* Li₂PbO₃ (lithium metaplumbate) (space group C2/m, No. 12): r2SCAN+rVV10 density ρ 6.98 g cm⁻³, E_compound − E_competing phases 9 meV atom⁻¹, atomization energy per atom 4.10 eV atom⁻¹
* GeLaPt (space group I4₁md, No. 109): r²SCAN density ρ 9.76 g cm⁻³, E_compound − E_competing phases -69 meV atom⁻¹, atomization energy per atom 5.70 eV atom⁻¹, D(EF) 0.57 per eV per atom